Calculated properties

GFN1-xTB (tight binding) gives ordered Sn$_{0.125}$Si$_{0.875}$ (P$\bar{4}$3m, No. 215) a bulk modulus of 85 GPa.
DFT-PBEsol gives InN$_3$ScY (I4mm, No. 107) a bulk modulus of 180 GPa.
MACE-MPA-0 (machine-learned potential) predicts that Ta2HfNbCo6Ga2 (P3m1) has a bulk modulus of 177 GPa.
MACE-MPA-0 (machine-learned potential) gives ordered Mg$_{0.75}$Cd$_{0.125}$Zn$_{0.125}$O (P2/m, No. 10) a bulk modulus of 147 GPa.
MACE-MPA-0 (machine-learned potential) predicts that ordered AlP$_{0.25}$As$_{0.5}$Sb$_{0.25}$ (R3m, No. 160) has a bulk modulus of 76 GPa.
MACE-MPA-0 (machine-learned potential) gives AgPbSn (Fmmm, No. 69) a bulk modulus of 48 GPa.
DFT-PBEsol predicts that FeGe$_2$Ni (Pmn2$_1$, No. 31) has a bulk modulus of 177 GPa.
SevenNet-l3i5 (machine-learned potential) predicts that CoMnTi$_2$ (P4/mmm, No. 123) has a bulk modulus of 207 GPa.
PET-OMAD-S (machine-learned potential) predicts that Sn3PbGe2Si2 (Fmm2) has a bulk modulus of 51 GPa.
PET-OMat-S (machine-learned potential) predicts that ordered InSe$_{0.5}$S$_{0.5}$ (Pmn2$_1$, No. 31) has a bulk modulus of 17 GPa.
rigid-ion Morse (force field) predicts that ordered Sn$_{0.25}$Ge$_{0.25}$Si$_{0.5}$O$_2$ (P$\bar{1}$, No. 2) has a bulk modulus of 274 GPa.
DFT-r2SCAN predicts that ordered Mg$_{0.875}$Zn$_{0.125}$ (P$\bar{6}$m2, No. 187) has a bulk modulus of 42 GPa.
PET-OMat-S (machine-learned potential) gives ordered In$_{0.6}$Ga$_{0.4}$As$_{0.2}$Sb$_{0.8}$ (R3m, No. 160) a bulk modulus of 40 GPa.
CHGNet 0.3.0 (machine-learned potential) predicts that Cs2KScV2O8 (P3m1) has a bulk modulus of 46 GPa.
GFN1-xTB (tight binding) gives In3P2As (P-3m1) a bulk modulus of 97 GPa.
DFT-PBEsol gives ordered Na$_{0.5}$Li$_{0.5}$TaO$_3$ (R3, No. 146) a bulk modulus of 86 GPa.